- TiV5Al2C4 (P3m1): PET-OMAD-S (machine-learned potential) arithmetic mean of the Voigt and Reuss shear moduli 127.8 GPa, isotropic Young's modulus in the Voigt–Reuss–Hill (VRH) scheme 311.3 GPa, second-order elastic constant C11 345.4 GPa, second-order elastic constant C12 94.35 GPa, second-order elastic constant C13 112.9 GPa, second-order elastic constant C33 321.2 GPa
- Ba2HfMnO6 (Fm-3m): PET-OMat-S (machine-learned potential) (remark: not the ground state) arithmetic mean of the Voigt and Reuss shear moduli 102.7 GPa, isotropic Young's modulus in the Voigt–Reuss–Hill (VRH) scheme 251.1 GPa, second-order elastic constant C11 281.6 GPa, second-order elastic constant C12 85.16 GPa, second-order elastic constant C44 105.8 GPa, polycrystalline Poisson's ratio ν (Hill average) 0.222